Relaxed structures from a DFT study of these cases:
- a Si vacancy with added H near the interface of SiO2 on 4H-SiC(11-20)
- a Si vacancy near the interface of SiO2 on 4H-SiC(11-20)

They can include metastable forms and reference structures, such as a clean host or a free molecule. Learned potentials proposed many of the starting structures, and made any amorphous part.

A periodic cell (C80H5O57Si105, charge +1), relaxed in r2SCAN:
247
Lattice="10.6618 0 0 0 10.0772 0 0.455 0.5969 26.1351" pbc="T T T"
C 8.104 2.116 0.52
Si 2.804 0.159 0.616
C 2.823 2.081 0.584
C 4.552 7.08 0.648
C 6.419 9.521 0.609
Si 8.12 0.213 0.707
Si 4.571 5.19 0.715
C 10.051 7.222 0.736
Si 6.344 7.625 0.654
Si 1.02 2.635 0.769
Si 6.33 2.725 0.765
C 0.934 4.531 0.785
C 6.337 4.597 0.815
Si 9.923 5.352 0.787
C 1.087 9.514 0.753
Si 1.177 7.669 0.882
Si 9.022 2.73 2.136
Si 0.127 0.171 2.221
Si 5.449 0.15 2.156
Si 3.698 2.67 2.182
C 3.686 4.553 2.239
C 7.27 7.108 2.216
Si 3.72 7.713 2.243
Si 9.047 7.771 2.228
C 3.675 9.617 2.191
C 9.015 9.659 2.225
C 5.463 2.038 2.255
C 0.121 2.056 2.264
C 9.029 4.621 2.274
Si 1.913 5.162 2.295
Si 7.25 5.224 2.306
C 1.983 7.033 2.369
Si 2.802 0.166 3.743
C 2.796 2.058 3.74
C 8.136 2.088 3.723
C 6.358 9.615 3.721
Si 8.129 0.195 3.754
Si 1.014 2.679 3.796
Si 6.353 2.681 3.779
C 1.019 4.561 3.833
C 6.351 4.571 3.814
Si 4.579 5.198 3.78
Si 9.912 5.212 3.814
C 4.612 7.098 3.771
C 9.916 7.114 3.782
Si 1.037 7.717 3.82
Si 6.38 7.731 3.757
C 1.029 9.608 3.763
Si 0.135 0.166 5.305
Si 5.466 0.165 5.278
C 0.131 2.057 5.332
C 5.466 2.058 5.315
Si 3.687 2.68 5.289
Si 9.02 2.692 5.294
C 3.69 4.57 5.322
C 9.023 4.579 5.349
Si 7.246 5.206 5.335
C 7.255 7.102 5.306
Si 3.701 7.721 5.303
Si 9.025 7.731 5.311
C 3.69 9.61 5.29
C 9.015 9.623 5.299
Si 1.916 5.2 5.356
C 1.923 7.095 5.35
Si 2.8 0.163 6.83
Si 8.129 0.172 6.835
C 2.797 2.057 6.835
C 8.13 2.066 6.845
C 4.587 7.096 6.842
Si 6.361 7.724 6.834
C 6.353 9.612 6.829
Si 1.021 2.684 6.868
Si 6.352 2.684 6.851
C 1.027 4.571 6.912
C 6.359 4.572 6.871
Si 4.58 5.201 6.855
Si 9.916 5.205 6.885
C 9.916 7.101 6.853
Si 1.031 7.72 6.867
C 1.022 9.61 6.852
C 5.459 2.056 8.392
C 10.793 2.064 8.416
Si 3.68 2.678 8.372
Si 9.02 2.688 8.39
C 3.689 4.565 8.397
C 9.034 4.574 8.442
Si 7.255 5.203 8.397
C 1.922 7.093 8.404
C 7.254 7.098 8.376
Si 3.695 7.717 8.37
Si 9.027 7.725 8.375
C 3.685 9.605 8.376
C 9.016 9.616 8.38
Si 5.46 10.241 8.366
Si 10.794 10.246 8.385
Si 1.918 5.199 8.463
C 2.786 2.047 9.906
C 8.122 2.071 9.936
Si 6.341 2.679 9.929
C 6.361 4.565 9.926
Si 4.581 5.192 9.919
C 4.59 7.088 9.898
C 9.933 7.095 9.908
Si 1.04 7.717 9.925
Si 6.359 7.723 9.895
C 1.014 9.609 9.929
C 6.345 9.612 9.914
Si 2.79 10.234 9.909
Si 8.124 10.238 9.911
Si 1.016 2.688 9.96
Si 9.943 5.208 9.983
C 1.047 4.571 10.063
Si 3.671 2.668 11.424
Si 7.239 5.205 11.447
C 7.265 7.092 11.426
Si 3.705 7.705 11.42
Si 9.038 7.682 11.417
Si 5.438 10.243 11.444
C 10.748 2.044 11.5
C 5.442 2.05 11.476
Si 8.999 2.708 11.467
C 3.728 4.537 11.461
C 1.936 7.096 11.455
C 3.674 9.594 11.457
C 9.005 9.576 11.452
Si 10.77 10.221 11.456
C 9.049 4.645 11.582
Si 1.982 5.205 11.693
C 2.721 2.03 12.913
C 9.557 5.267 12.885
C 4.655 7.027 12.898
Si 6.376 7.736 12.926
C 8.074 2.021 12.972
Si 0.977 2.671 13.013
Si 6.323 2.674 13.021
C 6.391 4.555 12.99
Si 4.635 5.139 12.975
C 9.905 6.836 12.956
Si 1.077 7.653 12.998
C 0.971 9.554 12.996
C 6.301 9.619 12.982
Si 2.751 10.203 12.985
Si 8.073 10.21 12.951
C 9.057 4.665 14.218
Si 2.189 5.396 14.302
Si 3.573 2.598 14.431
Si 8.974 2.749 14.362
Si 7.266 5.288 14.446
Si 3.885 7.699 14.394
Si 8.975 7.672 14.36
C 8.996 9.508 14.417
C 7.254 7.144 14.49
C 2.107 7.242 14.545
C 3.729 9.538 14.492
Si 10.696 10.181 14.475
C 5.364 2.031 14.56
C 10.699 2.014 14.569
C 3.811 4.486 14.558
Si 5.46 10.225 14.576
O 0.993 4.865 15.282
H 8.48 9.81 15.337
H 2.879 2.122 15.641
Si 10.128 5.168 15.62
O 4.773 7.271 15.739
O 6.487 4.979 15.844
O 9.788 6.865 15.802
O 0.541 9.417 15.84
O 3.071 9.515 15.831
O 6.226 9.465 15.826
O 8.44 2.465 15.9
O 5.493 2.671 15.877
O 0.34 2.318 15.979
Si 5.029 4.265 15.989
Si 6.309 7.821 15.974
Si 1.827 8.423 15.963
H 10.161 7.379 16.546
Si 9.7 2.802 16.892
O 9.768 4.447 17.014
O 1.538 7.58 17.323
O 4.389 4.618 17.413
O 6.998 7.468 17.403
O 9.615 2.158 18.323
Si 1.72 7.793 18.938
Si 7.179 8.099 18.91
O 8.634 8.839 18.939
Si 4.557 4.293 18.985
O 3.298 8.079 19.1
O 5.863 9.022 19.099
O 3.943 2.855 19.293
O 0.628 8.922 19.335
O 6.123 4.301 19.355
O 3.763 10.458 19.575
O 1.413 6.477 19.829
Si 4.407 9.024 19.804
Si 9.298 2.138 19.913
O 3.774 5.38 19.863
Si 9.835 9.211 19.996
O 7.214 7.066 20.138
Si 3.298 1.74 20.239
O 1.697 1.94 20.249
O 7.75 2.442 20.187
O 9.684 0.672 20.406
O 10.18 3.214 20.721
Si 6.857 3.691 20.668
Si 2.485 5.697 20.785
Si 1.002 2.958 21.3
O 1.789 4.367 21.349
O 7.734 4.857 21.337
O 9.728 8.419 21.383
O 4.563 8.625 21.357
Si 7.181 6.346 21.595
O 3.713 1.759 21.795
O 5.769 3.255 21.752
O 3.016 6.6 22.02
O 5.66 6.37 22.154
Si 4.405 7.371 22.373
Si 4.987 2.196 22.672
O 8.126 7.001 22.726
O 1.014 2.302 22.785
Si 8.995 8.358 22.821
O 5.905 0.921 22.973
O 7.994 9.581 23.121
Si 7.194 0.664 23.919
O 8.077 2.029 23.922
O 4.405 7.915 23.887
O 4.522 2.884 24.041
O 10.041 3.772 24.041
O 10.143 8.281 23.961
Si 0.858 3.134 24.166
O 2.223 4.024 24.337
O 7.593 4.564 24.431
Si 8.645 3.305 24.744
Si 3.635 3.665 25.124
Si 3.964 8.354 25.371
Si 10.307 8.979 25.405
O 6.476 10.468 25.374
O 4.321 5.093 25.527
Si 7.77 5.792 25.506
O 7.454 7.416 25.459
O 0.971 9.955 25.526
O 3.874 9.993 25.476
O 9.151 10.112 25.52
O 0.759 2.453 25.636
H 6.015 2.882 25.737
O 9.379 5.642 25.686
O 2.477 7.742 25.698
H 1.92 5.528 26.053

A periodic cell (C80H5O57Si105, net moment 3 μB), relaxed in r2SCAN:
247
Lattice="10.6618 0 0 0 10.0772 0 0.455 0.5969 26.1351" pbc="T T T"
C 8.102 2.121 0.518
Si 2.803 0.163 0.622
C 2.82 2.086 0.588
C 6.418 9.526 0.611
Si 8.119 0.218 0.71
Si 4.571 5.195 0.717
C 4.551 7.085 0.657
C 10.049 7.229 0.738
Si 6.343 7.631 0.66
Si 1.017 2.642 0.772
Si 6.329 2.731 0.766
C 0.932 4.538 0.776
C 6.336 4.603 0.811
Si 9.92 5.359 0.781
C 1.085 9.521 0.756
Si 1.174 7.676 0.887
Si 9.019 2.737 2.136
Si 0.125 0.178 2.225
Si 5.447 0.157 2.16
Si 3.696 2.676 2.186
C 3.684 4.56 2.236
C 7.269 7.115 2.218
Si 9.046 7.778 2.232
C 3.674 9.624 2.194
C 9.013 9.665 2.225
C 5.461 2.045 2.255
C 0.117 2.062 2.263
C 9.026 4.628 2.264
Si 1.911 5.17 2.287
Si 7.248 5.231 2.305
Si 3.719 7.719 2.25
C 1.982 7.04 2.37
Si 2.801 0.174 3.749
C 2.793 2.066 3.739
C 8.133 2.095 3.717
C 6.356 9.623 3.722
Si 8.127 0.202 3.757
Si 1.012 2.687 3.796
Si 6.35 2.689 3.782
C 1.016 4.569 3.816
C 6.349 4.579 3.809
Si 4.577 5.206 3.781
Si 9.91 5.22 3.804
C 4.611 7.106 3.774
C 9.915 7.122 3.78
Si 1.036 7.726 3.824
Si 6.379 7.739 3.764
C 1.027 9.616 3.764
Si 0.133 0.174 5.311
Si 5.465 0.173 5.285
C 0.128 2.065 5.326
C 5.464 2.066 5.314
Si 3.685 2.69 5.293
Si 9.016 2.7 5.292
C 3.688 4.58 5.315
C 9.018 4.586 5.326
Si 1.913 5.209 5.339
Si 7.242 5.214 5.334
C 1.922 7.105 5.348
C 7.253 7.111 5.308
Si 3.7 7.73 5.31
Si 9.024 7.74 5.316
C 3.689 9.619 5.292
C 9.013 9.631 5.298
Si 2.799 0.174 6.839
Si 8.129 0.178 6.842
C 2.795 2.068 6.834
C 8.128 2.072 6.836
C 4.585 7.107 6.843
Si 6.36 7.733 6.845
C 6.352 9.621 6.831
Si 1.018 2.693 6.866
Si 6.35 2.693 6.856
C 1.022 4.581 6.871
C 6.354 4.582 6.864
Si 4.579 5.211 6.854
Si 9.91 5.215 6.86
C 9.915 7.112 6.851
Si 1.028 7.733 6.871
C 1.021 9.622 6.852
C 5.459 2.068 8.393
C 10.79 2.072 8.409
Si 3.682 2.692 8.377
Si 9.013 2.698 8.388
C 3.684 4.58 8.387
C 9.025 4.585 8.387
Si 1.912 5.214 8.407
Si 7.248 5.212 8.399
C 1.918 7.11 8.403
C 7.251 7.108 8.381
Si 3.694 7.731 8.379
Si 9.027 7.731 8.389
C 3.685 9.619 8.379
C 9.016 9.62 8.38
Si 5.462 10.251 8.379
Si 10.791 10.255 8.396
C 2.79 2.064 9.909
C 8.119 2.056 9.917
Si 6.349 2.695 9.937
C 6.347 4.582 9.928
Si 4.582 5.21 9.921
Si 9.921 5.22 9.944
C 4.59 7.103 9.902
C 9.925 7.109 9.921
Si 1.03 7.737 9.939
Si 6.366 7.73 9.918
C 1.015 9.629 9.94
C 6.345 9.619 9.92
Si 2.793 10.248 9.922
Si 8.123 10.246 9.918
Si 1.015 2.699 9.955
C 1.03 4.584 9.95
C 8.933 4.521 11.325
Si 3.676 2.689 11.436
C 7.273 7.109 11.448
Si 3.71 7.718 11.434
C 5.451 2.072 11.485
C 10.776 2.085 11.521
Si 9.001 2.694 11.465
C 3.704 4.571 11.459
Si 1.925 5.229 11.476
Si 7.247 5.215 11.475
C 1.936 7.116 11.466
Si 9.05 7.717 11.464
C 3.683 9.607 11.46
C 9.005 9.625 11.456
Si 5.448 10.257 11.46
Si 10.782 10.257 11.486
C 2.75 2.032 12.923
C 4.651 7.044 12.913
C 8.09 2.046 12.996
Si 1.034 2.748 13.043
Si 6.338 2.698 13.04
C 6.372 4.577 13.024
Si 4.606 5.166 13.005
C 9.956 7.275 13.016
Si 1.078 7.726 13.024
Si 6.391 7.747 12.962
C 1.009 9.628 13.031
C 6.309 9.636 12.997
Si 2.777 10.232 12.997
Si 8.089 10.231 12.993
C 1.288 4.579 13.079
Si 3.59 2.611 14.434
Si 8.975 2.787 14.406
Si 3.866 7.682 14.416
C 8.995 4.601 14.512
Si 7.311 5.312 14.482
C 7.267 7.176 14.513
Si 9.024 7.713 14.53
C 3.728 9.524 14.494
C 8.985 9.584 14.494
Si 10.701 10.211 14.529
C 5.369 2.043 14.579
C 10.718 2.049 14.559
C 3.76 4.506 14.612
Si 2.041 5.336 14.601
C 2.077 7.206 14.566
Si 5.458 10.223 14.591
H 8.487 9.972 15.389
H 2.88 2.11 15.636
O 0.978 4.937 15.818
Si 10.003 5.338 15.819
O 9.763 6.949 15.843
O 4.761 7.269 15.757
O 3.061 9.494 15.82
O 5.505 2.7 15.893
O 6.448 5.04 15.866
O 0.572 9.495 15.899
O 6.202 9.471 15.854
O 8.462 2.309 15.95
O 0.348 2.511 16.038
H 0.87 3.383 15.998
Si 5.023 4.294 16.001
Si 6.302 7.82 15.981
Si 1.789 8.419 15.978
Si 9.53 2.883 17.002
O 9.614 4.485 17.201
O 4.373 4.609 17.439
O 6.951 7.486 17.439
O 1.664 7.6 17.357
O 9.594 2.114 18.37
Si 7.175 8.119 18.924
Si 4.569 4.268 18.996
Si 1.745 7.779 18.956
O 8.619 8.873 18.982
O 3.324 8.023 19.22
O 5.871 9.057 19.159
O 3.987 2.81 19.29
O 6.138 4.279 19.364
O 0.647 8.905 19.364
O 3.712 10.424 19.611
O 1.418 6.452 19.835
O 3.779 5.318 19.912
Si 4.416 9.019 19.858
Si 9.299 2.11 19.969
Si 9.849 9.196 20.008
Si 3.299 1.733 20.246
O 1.705 1.981 20.248
O 7.752 2.418 20.247
O 7.209 7.073 20.152
O 9.721 0.656 20.461
Si 6.862 3.686 20.688
O 10.175 3.21 20.752
Si 2.488 5.695 20.802
Si 1.003 2.971 21.319
O 7.738 4.858 21.348
O 1.772 4.386 21.402
O 9.734 8.394 21.394
O 4.599 8.652 21.42
Si 7.181 6.349 21.599
O 3.713 1.763 21.804
O 5.768 3.268 21.774
O 3.025 6.612 22.028
O 5.662 6.361 22.168
Si 4.415 7.371 22.393
Si 4.987 2.199 22.68
O 8.118 6.999 22.743
O 1.02 2.292 22.797
Si 8.995 8.352 22.825
O 5.91 0.926 22.976
O 7.999 9.582 23.123
Si 7.198 0.665 23.92
O 8.081 2.031 23.922
O 4.417 7.897 23.914
O 10.043 3.773 24.044
O 10.14 8.281 23.97
O 4.518 2.878 24.053
Si 0.859 3.133 24.17
O 2.223 4.025 24.342
O 7.593 4.565 24.432
Si 8.645 3.307 24.747
Si 3.634 3.668 25.131
Si 3.964 8.357 25.384
Si 10.305 8.984 25.409
O 6.478 10.473 25.375
O 4.32 5.096 25.528
Si 7.769 5.799 25.503
O 7.449 7.423 25.462
O 0.97 9.961 25.527
O 3.873 9.996 25.481
O 9.149 10.119 25.521
O 0.758 2.455 25.64
H 6.015 2.888 25.737
O 9.379 5.655 25.676
O 2.475 7.748 25.703
H 1.914 5.531 26.042

A periodic cell (C80H5O57Si105, net moment 3 μB), relaxed in r2SCAN:
247
Lattice="10.6618 0 0 0 10.0772 0 0.455 0.5969 26.1351" pbc="T T T"
C 8.103 2.117 0.517
Si 2.804 0.161 0.618
C 2.823 2.083 0.581
C 6.418 9.523 0.611
Si 8.119 0.215 0.709
Si 4.57 5.192 0.715
C 4.551 7.082 0.653
C 10.05 7.225 0.737
Si 6.343 7.627 0.659
Si 1.018 2.638 0.766
Si 6.329 2.728 0.765
C 0.932 4.534 0.773
C 6.336 4.6 0.81
Si 9.92 5.356 0.78
C 1.086 9.518 0.752
Si 1.175 7.673 0.884
Si 9.02 2.733 2.134
Si 0.126 0.175 2.222
Si 5.448 0.154 2.159
Si 3.697 2.673 2.183
C 3.684 4.556 2.235
C 7.269 7.111 2.217
Si 3.719 7.716 2.247
Si 9.046 7.774 2.232
C 3.674 9.62 2.191
C 9.014 9.662 2.224
C 5.461 2.042 2.253
C 0.119 2.059 2.258
C 9.027 4.624 2.262
Si 1.911 5.166 2.285
Si 7.248 5.227 2.304
C 1.982 7.036 2.368
Si 2.801 0.17 3.747
C 2.794 2.063 3.737
C 8.133 2.091 3.716
C 6.357 9.619 3.721
Si 8.128 0.198 3.756
Si 1.012 2.683 3.793
Si 6.351 2.685 3.781
C 1.017 4.565 3.815
C 6.349 4.575 3.809
Si 4.577 5.202 3.78
Si 9.91 5.216 3.803
C 4.611 7.103 3.772
C 9.915 7.118 3.78
Si 1.036 7.722 3.822
Si 6.379 7.735 3.763
C 1.028 9.612 3.762
Si 0.134 0.171 5.309
Si 5.465 0.17 5.285
C 0.129 2.062 5.324
C 5.464 2.062 5.313
Si 3.685 2.686 5.292
Si 9.017 2.696 5.291
C 3.688 4.576 5.314
C 9.018 4.583 5.326
Si 1.913 5.205 5.339
Si 7.242 5.21 5.334
C 1.922 7.102 5.347
C 7.253 7.107 5.308
Si 3.7 7.727 5.308
Si 9.024 7.736 5.316
C 3.689 9.616 5.29
C 9.014 9.627 5.297
Si 2.799 0.17 6.837
Si 8.129 0.175 6.841
C 2.796 2.064 6.833
C 8.128 2.069 6.835
C 4.585 7.103 6.842
Si 6.36 7.729 6.845
C 6.352 9.618 6.831
Si 1.018 2.689 6.866
Si 6.35 2.689 6.855
C 1.023 4.577 6.872
C 6.354 4.578 6.865
Si 4.578 5.207 6.855
Si 9.91 5.211 6.86
C 9.915 7.108 6.852
Si 1.029 7.73 6.871
C 1.021 9.618 6.851
C 5.459 2.065 8.393
C 10.79 2.068 8.409
Si 3.681 2.688 8.378
Si 9.014 2.694 8.388
C 3.684 4.576 8.388
C 9.025 4.582 8.388
Si 1.911 5.209 8.41
Si 7.248 5.208 8.4
C 1.918 7.106 8.403
C 7.251 7.105 8.382
Si 3.694 7.727 8.378
Si 9.027 7.728 8.39
C 3.684 9.616 8.378
C 9.016 9.616 8.379
Si 5.461 10.248 8.378
Si 10.791 10.252 8.394
C 2.789 2.062 9.91
C 8.119 2.053 9.917
Si 6.347 2.692 9.938
C 6.346 4.58 9.929
Si 4.58 5.205 9.923
Si 9.922 5.215 9.944
C 4.59 7.099 9.902
C 9.926 7.106 9.925
Si 1.032 7.734 9.94
Si 6.365 7.728 9.916
C 1.014 9.625 9.937
C 6.344 9.616 9.92
Si 2.792 10.247 9.92
Si 8.123 10.243 9.916
Si 1.013 2.694 9.961
C 1.03 4.58 9.956
C 8.931 4.518 11.322
Si 3.671 2.686 11.442
C 7.275 7.106 11.448
Si 3.705 7.715 11.431
C 5.448 2.07 11.484
C 10.778 2.083 11.525
Si 9.004 2.69 11.467
C 3.703 4.568 11.463
Si 1.922 5.22 11.49
Si 7.246 5.21 11.476
C 1.933 7.108 11.468
Si 9.053 7.711 11.467
C 3.68 9.604 11.459
C 9.006 9.62 11.457
Si 5.443 10.257 11.457
Si 10.783 10.258 11.483
C 2.749 2.031 12.928
C 4.651 7.041 12.909
Si 6.38 7.747 12.95
C 8.085 2.052 12.993
Si 6.336 2.696 13.04
C 6.375 4.576 13.028
Si 4.603 5.159 13.012
C 9.961 7.246 13.033
Si 1.085 7.722 13.025
C 1.007 9.617 13.023
C 6.303 9.635 12.995
Si 2.774 10.236 12.995
Si 8.078 10.244 12.979
Si 1.019 2.734 13.077
C 1.29 4.572 13.098
Si 3.58 2.606 14.45
Si 8.987 2.765 14.419
Si 3.872 7.688 14.406
C 9.003 4.61 14.526
Si 7.31 5.3 14.49
C 7.252 7.168 14.511
Si 8.963 7.751 14.452
C 3.732 9.531 14.492
C 8.966 9.591 14.488
Si 10.692 10.217 14.507
C 5.369 2.048 14.579
C 10.725 2.031 14.589
C 3.76 4.506 14.615
Si 2.038 5.333 14.625
C 2.096 7.213 14.556
Si 5.459 10.233 14.592
H 8.465 9.993 15.375
H 2.885 2.102 15.651
O 4.753 7.279 15.761
O 3.051 9.522 15.82
O 8.459 2.311 15.946
O 5.514 2.705 15.889
O 0.997 5.085 15.861
O 6.44 5.052 15.869
Si 10.049 5.186 15.863
O 9.681 6.916 15.935
O 0.523 9.408 15.862
O 6.204 9.471 15.853
O 0.344 2.425 15.999
Si 5.019 4.292 16.001
Si 6.293 7.823 15.983
Si 1.816 8.424 15.957
H 10.136 7.472 16.594
Si 9.674 2.76 16.943
O 9.641 4.386 17.23
O 1.567 7.619 17.347
O 4.368 4.618 17.434
O 6.968 7.484 17.43
O 9.652 2.015 18.344
Si 7.179 8.109 18.924
Si 4.554 4.292 18.994
Si 1.733 7.809 18.952
O 8.642 8.836 18.963
O 3.315 8.067 19.144
O 5.878 9.051 19.145
O 3.969 2.843 19.312
O 6.121 4.317 19.367
O 0.641 8.937 19.371
O 3.75 10.449 19.609
O 1.412 6.491 19.84
Si 4.418 9.026 19.834
Si 9.301 2.097 19.916
O 3.765 5.36 19.892
Si 9.84 9.202 20.023
O 7.754 2.441 20.165
O 7.208 7.075 20.156
Si 3.3 1.743 20.253
O 1.702 1.952 20.254
O 9.663 0.648 20.491
O 10.169 3.197 20.714
Si 6.869 3.688 20.659
Si 2.474 5.702 20.794
Si 0.989 2.963 21.298
O 7.74 4.854 21.341
O 1.759 4.381 21.365
O 9.73 8.379 21.395
O 4.575 8.625 21.388
Si 7.178 6.339 21.601
O 3.711 1.771 21.812
O 5.792 3.243 21.754
O 3.012 6.599 22.035
O 5.656 6.352 22.165
Si 4.406 7.36 22.385
Si 4.997 2.199 22.674
O 8.111 6.991 22.746
O 1.007 2.301 22.783
Si 8.99 8.343 22.828
O 5.905 0.917 22.979
O 7.995 9.574 23.125
Si 7.197 0.659 23.92
O 8.079 2.026 23.921
O 4.412 7.902 23.901
O 4.536 2.893 24.044
O 10.041 3.774 24.043
O 10.138 8.274 23.97
Si 0.858 3.134 24.162
O 2.227 4.019 24.331
O 7.592 4.561 24.431
Si 8.644 3.303 24.744
Si 3.638 3.667 25.123
Si 3.965 8.354 25.377
Si 10.304 8.98 25.409
O 6.478 10.469 25.375
O 4.319 5.097 25.526
Si 7.768 5.795 25.502
O 7.449 7.42 25.461
O 0.969 9.957 25.525
O 3.873 9.994 25.476
O 9.149 10.114 25.52
O 0.76 2.453 25.632
H 6.015 2.883 25.737
O 9.378 5.653 25.675
O 2.475 7.746 25.699
H 1.915 5.529 26.039

A periodic cell (C80H5O57Si105, charge -1, net moment 2 μB), relaxed in r2SCAN:
247
Lattice="10.6618 0 0 0 10.0772 0 0.455 0.5969 26.1351" pbc="T T T"
C 8.109 2.117 0.52
Si 2.81 0.158 0.623
C 2.831 2.082 0.584
C 6.424 9.523 0.616
Si 8.125 0.215 0.715
Si 4.577 5.192 0.721
C 4.558 7.082 0.659
C 10.055 7.225 0.739
Si 6.349 7.627 0.664
Si 1.026 2.638 0.773
Si 6.335 2.728 0.77
C 0.939 4.534 0.776
C 6.343 4.6 0.813
Si 9.926 5.356 0.785
C 1.091 9.517 0.755
Si 1.18 7.673 0.89
Si 9.026 2.733 2.14
Si 0.132 0.175 2.228
Si 5.454 0.154 2.166
Si 3.703 2.672 2.189
C 3.691 4.556 2.237
C 7.276 7.112 2.219
Si 9.052 7.775 2.237
C 3.68 9.621 2.194
C 9.02 9.662 2.227
C 5.467 2.042 2.256
C 0.125 2.059 2.262
C 9.033 4.625 2.264
Si 1.917 5.166 2.29
Si 7.255 5.227 2.309
Si 3.725 7.716 2.254
C 1.988 7.037 2.37
C 2.799 2.063 3.738
C 8.139 2.092 3.717
C 6.363 9.62 3.724
Si 2.807 0.171 3.753
Si 8.134 0.199 3.763
Si 1.018 2.684 3.799
Si 6.357 2.686 3.787
C 1.023 4.566 3.815
C 6.355 4.576 3.81
Si 4.584 5.203 3.785
Si 9.916 5.217 3.808
C 4.618 7.103 3.774
C 9.921 7.119 3.781
Si 1.042 7.723 3.828
Si 6.386 7.736 3.77
C 1.033 9.613 3.763
Si 0.139 0.172 5.316
Si 5.47 0.171 5.292
C 0.134 2.063 5.324
C 5.469 2.064 5.313
Si 3.69 2.687 5.298
Si 9.022 2.698 5.298
C 3.694 4.578 5.313
C 9.025 4.584 5.325
Si 1.919 5.206 5.344
Si 7.248 5.211 5.341
C 1.928 7.103 5.348
C 7.259 7.108 5.309
Si 3.706 7.728 5.316
Si 9.03 7.738 5.322
C 3.694 9.617 5.291
C 9.019 9.629 5.298
Si 2.803 0.172 6.844
Si 8.134 0.177 6.849
C 2.8 2.066 6.831
C 8.132 2.071 6.836
C 4.591 7.105 6.843
C 6.357 9.619 6.832
Si 1.022 2.691 6.871
Si 6.355 2.691 6.862
C 1.03 4.579 6.868
C 6.36 4.58 6.864
Si 4.585 5.209 6.86
Si 9.918 5.213 6.865
C 9.921 7.11 6.851
Si 1.035 7.731 6.878
Si 6.366 7.73 6.853
C 1.026 9.62 6.851
C 5.463 2.067 8.392
C 10.794 2.07 8.406
Si 3.685 2.691 8.383
Si 9.018 2.698 8.396
C 3.691 4.579 8.382
C 9.033 4.585 8.384
Si 1.917 5.21 8.416
Si 7.258 5.21 8.408
C 1.923 7.109 8.402
C 7.257 7.107 8.382
Si 3.699 7.729 8.386
Si 9.033 7.729 8.397
C 3.688 9.617 8.377
C 9.02 9.618 8.38
Si 5.465 10.25 8.387
Si 10.795 10.254 8.403
C 2.791 2.063 9.904
C 8.121 2.056 9.918
Si 6.353 2.696 9.944
C 1.036 4.583 9.945
C 6.358 4.583 9.926
Si 4.59 5.206 9.925
C 4.596 7.101 9.901
C 9.928 7.108 9.923
Si 1.036 7.735 9.949
Si 6.369 7.728 9.926
C 1.016 9.628 9.939
C 6.349 9.617 9.92
Si 2.794 10.249 9.927
Si 8.126 10.248 9.925
Si 1.015 2.701 9.963
Si 9.93 5.216 9.952
C 8.927 4.515 11.313
Si 3.675 2.695 11.439
C 3.711 4.572 11.437
Si 3.707 7.716 11.437
C 5.451 2.07 11.48
C 10.778 2.09 11.518
Si 9.005 2.691 11.483
Si 1.918 5.215 11.508
Si 7.247 5.212 11.494
C 1.942 7.116 11.463
C 7.273 7.108 11.452
Si 9.052 7.72 11.47
C 3.685 9.607 11.458
C 9.006 9.627 11.455
Si 5.448 10.258 11.465
Si 10.785 10.267 11.495
C 2.74 2.035 12.912
C 4.645 7.039 12.914
C 8.085 2.042 13.006
Si 6.337 2.696 13.043
Si 1.022 2.807 13.049
C 1.214 4.624 13.047
C 6.357 4.573 13.03
Si 4.593 5.155 12.998
C 9.958 7.283 13.011
Si 1.07 7.724 13.017
Si 6.386 7.741 12.97
C 1.01 9.63 13.03
C 6.305 9.632 12.998
Si 2.77 10.243 12.994
Si 8.088 10.231 12.999
Si 3.574 2.606 14.423
Si 8.957 2.784 14.447
Si 3.852 7.68 14.414
Si 2.017 5.327 14.497
Si 7.29 5.292 14.514
C 7.26 7.171 14.519
Si 9.021 7.702 14.528
C 3.72 9.523 14.487
C 8.989 9.576 14.49
Si 10.701 10.242 14.527
C 5.36 2.046 14.576
C 10.726 2.078 14.572
C 3.736 4.502 14.604
C 8.915 4.574 14.554
C 2.062 7.199 14.563
Si 5.45 10.226 14.592
H 8.49 9.969 15.383
H 2.885 2.097 15.631
O 0.966 4.929 15.813
Si 9.884 5.303 15.835
O 4.741 7.286 15.764
O 3.046 9.492 15.813
O 5.511 2.72 15.879
O 6.366 5.103 15.886
O 9.75 6.927 15.851
O 0.557 9.491 15.894
O 6.192 9.472 15.857
O 8.498 2.239 15.993
O 0.378 2.549 16.004
H 0.929 3.887 15.957
Si 4.98 4.3 15.991
Si 6.29 7.818 15.974
Si 1.772 8.418 15.963
Si 9.651 2.819 16.964
O 9.66 4.438 17.238
O 4.312 4.583 17.437
O 6.932 7.498 17.446
O 1.655 7.611 17.358
O 9.714 2.077 18.367
Si 7.16 8.136 18.919
Si 4.546 4.256 18.985
Si 1.734 7.784 18.952
O 8.609 8.881 18.989
O 3.319 8.001 19.233
O 5.856 9.078 19.166
O 4.038 2.771 19.298
O 6.113 4.326 19.36
O 0.642 8.916 19.374
O 3.659 10.4 19.645
O 1.396 6.464 19.843
Si 9.321 2.111 19.927
O 3.729 5.272 19.919
Si 4.402 9.012 19.863
Si 9.84 9.207 20.01
O 7.766 2.452 20.149
O 7.189 7.098 20.159
Si 3.3 1.734 20.255
O 1.715 2.022 20.253
O 9.694 0.659 20.484
Si 6.874 3.697 20.642
O 10.159 3.203 20.77
Si 2.458 5.698 20.808
Si 0.988 2.984 21.329
O 7.742 4.866 21.324
O 1.724 4.415 21.442
O 9.73 8.393 21.395
O 4.604 8.643 21.425
Si 7.176 6.35 21.59
O 3.721 1.776 21.813
O 5.813 3.242 21.752
O 3.02 6.613 22.028
O 5.658 6.345 22.171
Si 4.415 7.361 22.392
Si 5.007 2.207 22.671
O 8.111 6.995 22.742
O 1.022 2.286 22.801
Si 8.991 8.346 22.823
O 5.91 0.923 22.987
O 7.997 9.576 23.132
Si 7.201 0.662 23.925
O 8.086 2.026 23.927
O 4.419 7.887 23.916
O 4.545 2.904 24.04
O 10.137 8.275 23.971
O 10.051 3.77 24.051
Si 0.867 3.128 24.172
O 2.233 4.017 24.343
O 7.602 4.562 24.434
Si 8.652 3.303 24.75
Si 3.647 3.666 25.128
Si 3.97 8.35 25.385
Si 10.308 8.979 25.41
O 6.482 10.472 25.381
O 4.325 5.097 25.531
Si 7.775 5.795 25.506
O 7.455 7.42 25.464
O 0.974 9.956 25.526
O 3.878 9.99 25.48
O 9.154 10.115 25.525
O 0.766 2.45 25.642
H 6.023 2.888 25.739
O 9.385 5.654 25.678
O 2.48 7.745 25.704
H 1.921 5.528 26.042
